DFT results

We ran r2SCAN on Ti2V2Mo6ZnGe3C8 in Cm and found that its net magnetic moment is 0.00 μB per atom.
When SrHgS2 in R-3m is calculated with r2SCAN, the net magnetic moment is 0.00 μB per atom.
When trigonal SrBi4Te4 in P-3m1 is calculated with r2SCAN+rVV10, the volume is 35.5 Å³ per atom.
We ran r2SCAN on rhombohedral Zr4C3O2 in R-3m and found that its shear modulus is 134 GPa and its Young's modulus is 334 GPa.
We ran r2SCAN on tetragonal Ti3AlGeSi4 in I4_1/amd and found that its formation energy is -0.53 eV per atom.
When LiB3N in P-3m1 is calculated with HSE06, the calculated band gap is 3.07 eV.
When cubic MoMnCo2 in Fm-3m is calculated with r2SCAN, the formation energy is -0.07 eV per atom.
We ran r2SCAN on Mg9PtAu6 in Pm-3m and found that its density is 9.40 g/cm³, its energy above competing phases is 35 meV/atom, its cohesive energy is 3.18 eV/atom and its states at Fermi level is 0.29 per eV per atom.
We ran r2SCAN+rVV10 on trigonal Zn3In2Ge3Te9 in P3m1 and found that its volume is 28.2 Å³ per atom.
We ran r2SCAN on the triclinic Sc2Nb2F13(110) surface in P-1 and found that its surface energy is 0.63 J/m².
We ran r2SCAN+rVV10 on Ta4Fe3CoSi4 in Pm and found that its density is 11.02 g/cm³, its energy above competing phases is 13 meV/atom, its cohesive energy is 6.60 eV/atom and its states at Fermi level is 0.50 per eV per atom.
When cubic Sc2Ti2O7 in Fd-3m is calculated with r2SCAN, the formation energy is -3.48 eV per atom.
We ran r2SCAN on α'-Sr2SiO4 and found that its calculated band gap is 5.33 eV.
When cubic Na2Ge2O3 in I2_13 is calculated with r2SCAN, the binding energy of a hydrogen-like acceptor is 25.2 meV, the orbital radius of a hydrogen-like acceptor is 23.7 Å, the binding energy of a hydrogen-like donor is 75.7 meV, the orbital radius of a hydrogen-like donor is 7.8 Å and the static permittivity that screens a point charge is 12.0.
We ran G0W0 from r2SCAN on tetragonal Rb2MgHfO2F4 in P4/mmm and found that its calculated excess of the least direct gap over the band gap by G0W0, before the exciton is 0.64 eV.
When Nb6AsSe2 in Pnnm is calculated with r2SCAN, the formation energy is -0.54 eV per atom.